Calculated properties

| formula | case | theory | remark | result |
|---|---|---|---|---|
| surface reaction CH₃C(O)CHC(CH₂)O_ads → CH₂C(O)CHC(CH₂)O_ads + H_ads on single-crystal Ir(100) | - | harmonic transition-state theory on r²SCAN+rVV10//rev-vdW-DF2 | the same calculation in rev-vdW-DF2 missed its lab check on barriers | lg(k_fwd/s⁻¹) at 200 °C 8.6; lg(k_fwd/s⁻¹) at 300 °C 9.4; lg(k_fwd/s⁻¹) at 400 °C 10.0; log10 of the reverse rate constant in s⁻¹ at 300 °C, per site at unit coverages 3.0 |
| the reaction Ru(CH2CHCHCH2)(PhEt)* + O* → Ru(CH2CHCHCH)(PhEt)* + OH* on Ru(10-15) precovered with 5.9 O per nm² | 1.69 nm² cell, PhEt: ethylbenzene | harmonic transition-state theory on optB88-vdW//rev-vdW-DF2 | the same calculation in rev-vdW-DF2 missed its lab check on clean surfaces' barriers; the layer rearranges into a higher form than its reference, and a lower one may exist; the search may have missed a lower arrangement of the layer; may be too fast, as any rise to the separated fragments isn't counted | log10 of the forward rate constant in s⁻¹ at 200 °C, per site at unit coverages -0.1; log10 of the forward rate constant in s⁻¹ at 300 °C, per site at unit coverages 2.2; log10 of the forward rate constant in s⁻¹ at 400 °C, per site at unit coverages 3.7 |